Simulation summary

Bi2AsSe (R-3m, #166); r²SCAN+rVV10; bulk modulus B 68 GPa
Ag3CdI3 (C2/m, #12); r²SCAN+rVV10; V/N 35 Å³ per atom
NaP4N7 (C2/c); Boltzmann equation in r²SCAN; off-diagonal fraction κOD/κL at room temperature (BTE, r2SCAN) 2.87 %; ratio of largest to smallest principal lattice thermal conductivity at room temperature from the phonon Boltzmann equation at the r²SCAN level 2.66; minimum over directions of the r2SCAN lattice thermal conductivity (LTC) at room temperature 10.91 W/(m K); r2SCAN Boltzmann-equation mean phonon linewidth relative to frequency at room temperature 0.83 %; κl,avg (300 K, phonon BTE, r2SCAN) 19.10 W/(m K)
Sc3SbSe2 (C2/c, #15); a learned potential, at 300 K with vibrations, on a structure that the potential relaxed and DFT didn't; finite-temperature volume V at room temperature (MLIP, vibrations included) 21.80 Å³ per atom